| crystal | system | functional | remark | segregation energy from a substitutional site in bulk Mo (negative if bound) (most stable site) [eV] |
|---|---|---|---|---|
| Ir at the Σ13 (510) symmetric tilt grain boundary about [001] in bcc Mo | one solute atom per 0.76 nm² | RPBE | the same calculation in r2SCAN missed its lab check | -0.94 |